Simulation summary

[r²SCAN] HoScB4 (space group P6/mmm): volume = 10.9 Å³ per atom
[r²SCAN+U] Li5Cu3Ti4O12 (space group C2/m): computed VBM–CBM gap = 2.14 eV
[Boltzmann equation in r²SCAN+U] Cu2NiO2 (space group C2/c) (remark: without scattering by spins): lattice thermal conductivity anisotropy κ_max/κ_min at 300 K (r2SCAN+U) = 2.7, smallest eigenvalue of the κ_lat tensor (r2SCAN+U, T = 300 K) = 3.23 W/(m·K), average lattice thermal conductivity at 300 K from the Boltzmann transport equation with r2SCAN+U = 5.50 W/(m·K)
[r²SCAN+rVV10] Ga₂TeSe₂ (space group Cc): formation energy = -0.58 eV/atom
[a thermal average over PBEsol's bands (fitted to HSE06's, with spin-orbit coupling)] Ag₂HgSiTeS₃ (space group Cm): conduction-band conductivity mass m*σ based on HSE06 band energies = 0.233 m_0
[r²SCAN+rVV10] Ga₇AsN₈ (space group Cmc2₁), (010) slab: surface energy = 0.19 J/m2
[GGA-PBEsol] Nb3Bi (space group Pm-3n): crystallographic density Dx = 10.82 g/cm3, energy above the convex hull of competing phases = -6 meV atom⁻¹, N(EF) = 0.33 per eV per atom
[r²SCAN] Be₆SiO₈ (space group P4̄2m): formation energy = -2.93 eV/atom